First-principles data

Q: What does GGA-PBEsol give for a (10-10) film of NiAs (about 9 Å thick, with Sb for the outermost As)?
A: The average DOS within approximately ±0.2 eV of the Fermi level is 0.701 states/eV per atom.

Task: estimate the GGA-PBE result for the (110) face of ZrTaC₂ in #123 (slab thickness = 4.6 Å).
Answer: average DOS within approximately ±0.2 eV of the Fermi level 0.312 states/eV per atom

Q: What does rev-vdW-DF2 give for the (11-20) surface of MoP in P-6m2 (8.1 Å film)?
A: The average DOS within approximately ±0.2 eV of the Fermi level is 0.966 states/eV per atom.

Task: estimate the GGA-PBE result for RuCuAl₄ in #97.
Answer: average DOS within approximately ±0.2 eV of the Fermi level 0.493 states/eV per atom